Within mBJ, lead zirconium oxide (PbZrO3) (space group Amm2, No. 38) (+3% shear strain between [100] and [010]) is found to have a mh* (harmonic average over directions) of 0.711 m_e.
Within PBEsol+SOC, HfLa2N2S2 (space group I4/mmm, No. 139) is found to have a mh* (harmonic average over directions) of 0.286 m_e.
Within rev-vdW-DF2, SbS2 (space group C2/m, No. 12) (remark: doubtful) is found to have a mh* (harmonic average over directions) of 0.295 m_e.
Within PBEsol, magnesium sulfide (MgS) (space group R3m, No. 160) is found to have a mh* (harmonic average over directions) of 0.714 m_e, a Voigt–Reuss–Hill shear modulus of 18.00 GPa, an isotropic Young's modulus in the Voigt–Reuss–Hill (VRH) scheme of 48.91 GPa, an elastic stiffness constant C11 of 84.77 GPa and an elastic stiffness constant C12 of 49.14 GPa.
Within rev-vdW-DF2, ordered Sc2Se1.5Te1.5 (space group R-3m, No. 166) (+0.75% biaxial strain in the (0001) plane) (remark: doubtful: the gap is so narrow that the bands may be inverted) is found to have a mh* (harmonic average over directions) of 0.284 m_e.
strontium zirconium oxide (Sr2Zr3O8) (space group C2/m, No. 12) was studied in r2SCAN+D3(BJ)-ATM, where its mh* (harmonic average over directions) equals 2.230 m_e.
Within GLLB-SC, TiRuAl2 (space group F-43m) (+2.25% biaxial strain in the (111) plane, other dimensions held) is found to have a mh* (harmonic average over directions) of 0.616 m_e.
Within r2SCAN+rVV10, Pb4H8N2S2 (space group C2/c, No. 15) is found to have a mh* (harmonic average over directions) of 0.638 m_e, a Voigt–Reuss–Hill shear modulus of 6.09 GPa, an isotropic Young's modulus in the Voigt–Reuss–Hill (VRH) scheme of 16.02 GPa and a VRH Poisson's ratio of 0.314.
hexagonal NiSrO3 (space group P63/mmc, No. 194) (+2.4% biaxial strain in the (11-20) plane) was studied in AM05 (remark: doubtful), where its mh* (harmonic average over directions) equals 3.344 m_e.
Within rVV10, C6H10F6N2Si (space group P2/c) (at 2 GPa) (remark: doubtful) is found to have a mh* (harmonic average over directions) of 4.573 m_e.
Within r2SCAN+D3(BJ), C5H5ClIN (space group P21/m, No. 11) (-2.25% uniaxial strain along [001], other dimensions held) is found to have a mh* (harmonic average over directions) of 3.116 m_e.
Within PBEsol, Na2CuCl3 (space group I4/mmm) (remark: doubtful) is found to have a mh* (harmonic average over directions) of 1.307 m_e.
InGa4Al2N7 (space group R3m) was studied in r2SCAN, where its mh* (harmonic average over directions) equals 0.636 m_e.
Within PBEsol, lanthanum tin bismuth oxide (LaSn2BiO6) (space group R-3, No. 148) (+0.5% uniaxial strain along [11-20]) (remark: doubtful) is found to have a mh* (harmonic average over directions) of 1.786 m_e.
Within PBEsol+U, TlNiAlF6 (space group P312) (+3.6% biaxial strain in the (0001) plane) is found to have a mh* (harmonic average over directions) of 1.300 m_e, a maximum site-projected spin moment of 1.794 Bohr magnetons, an E(ε) − E(0) of 12.85 meV atom⁻¹ and an average in-plane stress (tensile positive) of 3.723 GPa.
C28H12F4N4O2S2 (space group P-1) (at 4 GPa) was studied in HSE06+D3(BJ) (remark: doubtful), where its mh* (harmonic average over directions) equals 0.882 m_e.